Computed values

Calculations on monoclinic Rb₂Cd₂O₃ (P2₁/c, No. 14) with DFT-r2SCAN yield a shortest Cd–O distance of 2.15 Å and a shortest Rb–O distance of 2.80 Å. Calculations on monoclinic Na₂Ni₂B₁₂O₂₁ (C2/c, No. 15) with r2SCAN+U yield a shortest B–O distance of 1.34 Å, a shortest Ni–O distance of 1.99 Å and a shortest Na–O distance of 2.32 Å. Calculations on cubic CaYMgGa (F4̄3m, No. 216) with DFT-r2SCAN yield a shortest Ca–Ga distance of 3.21 Å, a shortest Ca–Mg distance of 3.21 Å and a shortest Y–Mg distance of 3.21 Å. Calculations on rhombohedral MgHgF₆ (R3̄, No. 148) with DFT-r2SCAN yield a shortest Mg–F distance of 1.99 Å and a shortest Hg–F distance of 2.08 Å. With r2SCAN+rVV10, we obtain for monoclinic C₁₀H₁₈O₂ (C2, No. 5) a shortest H–O distance of 0.99 Å, a shortest C–H distance of 1.09 Å and a shortest C–C bond length of 1.34 Å. With r2SCAN+U, we obtain for CuZnSi2O6 (C2/c) a shortest Si–O distance of 1.61 Å, a shortest Zn–O distance of 1.90 Å and a shortest Cu–O distance of 1.91 Å. With r2SCAN+rVV10, we obtain for K4ZrS4 (P-1) a shortest Zr–S distance of 2.39 Å and a shortest K–S distance of 3.06 Å. With DFT-r2SCAN, we obtain for hexagonal Ca₁₀V₆O₂₅ (P6̄, No. 174) a shortest V–O distance of 1.69 Å and a shortest Ca–O distance of 2.20 Å. Calculations on orthorhombic Sc₆AgZn₅ (Cmmm, No. 65) with DFT-r2SCAN yield a shortest Sc–Zn distance of 2.87 Å and a shortest Sc–Ag distance of 2.91 Å. Calculations on orthorhombic InCm₂SbO₇ (Imma, No. 74) with DFT-r2SCAN yield a shortest Sb–O distance of 1.98 Å, a shortest In–O distance of 2.14 Å and a Cm–O nearest-neighbor distance of 2.27 Å. Calculations on Ca3Ni2Zn9 (Immm) with DFT-r2SCAN yield a shortest Zn–Zn bond length of 2.47 Å, a shortest Ni–Zn distance of 2.50 Å, a shortest Ca–Zn distance of 2.95 Å and a shortest Ca–Ni distance of 2.99 Å. With DFT-r2SCAN, we obtain for orthorhombic TiIrSi (Pnma, No. 62) a shortest Ir–Si distance of 2.38 Å and a shortest Ti–Si distance of 2.69 Å. Calculations on monoclinic Ag₂UO₂(PO₄)₂ (C2/m, No. 12) with DFT-r2SCAN yield a shortest P–O distance of 1.52 Å, a shortest U–O distance of 1.79 Å and a shortest Ag–O distance of 2.13 Å. Calculations on orthorhombic HfNb (Imma, No. 74) with DFT-r2SCAN yield a shortest Nb–Nb bond length of 2.62 Å and a shortest Hf–Nb distance of 3.01 Å. With r2SCAN+rVV10, we obtain for triclinic C₉H₁₉Br₂N₃O₅Pt (P1̄, No. 2) a shortest N–H distance of 1.02 Å, a shortest H–C distance of 1.09 Å, a shortest C–O distance of 1.23 Å, a shortest N–C distance of 1.33 Å, a shortest C–C bond length of 1.52 Å and a shortest Pt–O distance of 2.01 Å. With r2SCAN+rVV10, we obtain for rhombohedral Tl₂HgNpI₆ (R3, No. 146) a shortest Np–I distance of 2.98 Å, a shortest Tl–I distance of 3.42 Å and a shortest Tl–Hg distance of 3.48 Å. Calculations on Sr2Au6InAl (C2/m) with DFT-r2SCAN yield a shortest Au–Al distance of 2.55 Å, a shortest Au–In distance of 2.76 Å and a shortest Sr–Au distance of 3.27 Å. With r2SCAN+rVV10, we obtain for monoclinic TaSe₂I₂ (C2/m, No. 12) a shortest Se–Se bond length of 2.30 Å, a shortest Ta–Se distance of 2.61 Å and a shortest Ta–I distance of 2.97 Å. With r2SCAN+rVV10, we obtain for monoclinic K₃NpTi₂Se₆ (C2/m, No. 12) a shortest Ti–Se distance of 2.64 Å, a shortest Np–Se distance of 2.87 Å and a shortest K–Se distance of 3.13 Å. With DFT-r2SCAN, we obtain for orthorhombic BaAu₅Ga₂ (Pnma, No. 62) a shortest Au–Ga distance of 2.53 Å and a shortest Ba–Au distance of 3.37 Å. With DFT-r2SCAN, we obtain for Zr3Cu8 (Pnma) a shortest Cu–Cu bond length of 2.38 Å and a shortest Zr–Cu distance of 2.66 Å. With DFT-r2SCAN, we obtain for Hf3Fe2Co7 (R-3m) a shortest Co–Co bond length of 2.38 Å, a shortest Fe–Co distance of 2.40 Å, a shortest Hf–Co distance of 2.77 Å and a shortest Hf–Fe distance of 2.82 Å. With DFT-r2SCAN, we obtain for hexagonal Cu₂U₃Se₇ (P6₃, No. 173) a shortest Cu–Se distance of 2.32 Å and a shortest U–Se distance of 2.79 Å. Calculations on LaNi6Sn6 (Immm) with DFT-r2SCAN yield a shortest Ni–Sn distance of 2.64 Å, a shortest Sn–Sn bond length of 2.77 Å and a shortest La–Sn distance of 2.95 Å.